Computed values

- P2$_1$/c La$_2$Si$_2$O$_7$(011) on Pmc2$_1$ AlGaN$_2$(100) [wurtzite (11-20)]: r2SCAN+rVV10 with HSE06 band edges valence-band offset (La$_2$Si$_2$O$_7$ minus AlGaN$_2$) -1.60 eV, conduction-band offset (La$_2$Si$_2$O$_7$ minus AlGaN$_2$) 0.96 eV
- solid solution of zinc in platinum at a temperature of 650 K: r2SCAN meta-GGA ΔG$_{seg}$ (bulk → GB) 0.086 eV, segregation energy at the most favourable site -0.097 eV, volume misfit of the solute atom -1.954 Å^3
- P63mc InN(0001)A on P-3m1 MgI2(0001): r2SCAN+rVV10 work per unit area to separate the interface into two free surfaces 0.29 J/m2, minimum distance across the interface d$_{min}$ 3.33 Å
- Pnma GeSe(001) on F-43m LuNiSb(110): r2SCAN+rVV10 work per unit area to separate the interface into two free surfaces 0.96 J/m2, minimum distance across the interface d$_{min}$ 2.20 Å, interface dipole potential 0.21 eV
- beryllium substituted for germanium or silicon at the interface of Si$_{0.5}$Ge$_{0.5}$ grown on Si(111), impurity sheet density 0.65×10¹⁴ cm⁻²: r2SCAN meta-GGA (remark: the alloy is an ordered stand-in) impurity energy at the interface relative to the Si interior -0.63 eV, E(solute at interface) − E(solute in bulk Si$_{0.5}$Ge$_{0.5}$) 0.11 eV
- I4/mmm ZrH$_2$(101)/Pm$\bar{3}$m KMgF$_3$(100) Schottky contact: r2SCAN+rVV10 with HSE06 band edges (remark: this method failed a lab check: a barrier's change between two metals on one substrate) Schottky barrier height for electrons 3.18 eV, Schottky barrier height for holes 6.62 eV
- I4$_1$/amd YPO$_4$(100) on P6$_3$mc InN(10$\bar{1}$0): r2SCAN+rVV10 with HSE06 band edges valence-band offset (YPO$_4$ minus InN) -2.24 eV, conduction-band offset (YPO$_4$ minus InN) 4.95 eV
- film of crystalline Cu$_3$Ir on amorphous HfO$_2$: r2SCAN meta-GGA (remark: a learned potential made the glass; this method failed its lab check) effective work function 4.812 eV
- film of RuGa on Si(110): r2SCAN meta-GGA areal energy density of the interface -0.22 J/m2
- P31c Si$_3$N$_4$(10$\bar{1}$0) covered by P$\bar{4}$2$_1$c Pd$_4$S(100): r2SCAN+rVV10 (remark: this method failed a lab check: work of separation) work per unit area to separate the interface into two free surfaces 2.39 J/m2
- film of ScCo$_2$ on 3C-SiC(100): r2SCAN with HSE06 band edges (remark: this method failed its lab check) Schottky barrier height for electrons 0.78 eV, Schottky barrier height for holes 1.44 eV
- RuAl(110)/LaOBr(001) (matlockite type) interface: r2SCAN+rVV10 with HSE06 band edges Schottky barrier height for electrons 1.45 eV
- F$\bar{4}$3m CdS(110) covered by Im$\bar{3}$m Fe(110): r2SCAN+rVV10 minimum distance across the interface d$_{min}$ 2.32 Å, interface dipole potential 0.40 eV
- Pnma NaMgF$_3$(001) covered by R$\bar{3}$c Ba$_3$W$_2$O$_9$(11$\bar{2}$3): r2SCAN+rVV10 work per unit area to separate the interface into two free surfaces 0.77 J/m2, minimum distance across the interface d$_{min}$ 2.08 Å, interface dipole potential -0.48 eV
- amorphous Ti0.9Al0.1O1.95 on Ga2AsSb: dielectric-dependent PBE0 (remark: a learned potential made the glass; this method failed its lab check) calculated E$_g$ of the dielectric 4.752 eV
- Pnma BaCu$_2$Se$_2$(100) covered by P6$_3$/mmc Ti$_2$AlC(0001): r2SCAN+rVV10 (remark: this method failed a lab check: work of separation) work per unit area to separate the interface into two free surfaces 3.34 J/m2